At the PBE+D3(BJ) level, As substituting for Se (site 2 of 6) in Ta₂Se₃Te (P3m1) (substitution level 1/18) shows a density of states within about 0.4 eV of the Fermi level of 0.574 states/eV per atom.

At the GGA-PBEsol level, a TaTe₄(100) slab (P4/mcc) (film thickness 13.3 Å) shows a work function of 4.76 eV.

According to GGA-PBEsol, a CrNbC₂(11-20) slab (P-6m2) (film thickness 8.7 Å) (remark: doubtful: it includes the strain energy of another functional's geometry) has a surface energy of 2.92 J/m².

According to r²SCAN, Sn substituting for Nb (site 4 of 5) in Zr2TaNb5N5 (Pmm2) (1 in 10) has a substitution energy of 3.96 eV.